Calculated properties

Si(110) surface covered with adsorbed hydrogen, reaction SiHSiH3(g) + H* → SiH2(SiH3)* (insertion in a surface bond) at a surface Si atom, 1.25 nm² simulation cell / r2SCAN+rVV10 / length of the new Si-Si bond in the product: 2.37 Å / length of the new Si-H bond in the product: 1.48 Å